formula & symmetry & case & theory & D(E) averaged from about 0.4 eV below to about 0.4 eV above E_F [states/eV per atom] \\
\hline
Ru₂CoNi₂Si₁₀ & R3m & - & SCAN & 0.318 \\
Ga3O4 & Fd-3m & on the lattice of Co3O4 & DFT (PBE) & 0.195 \\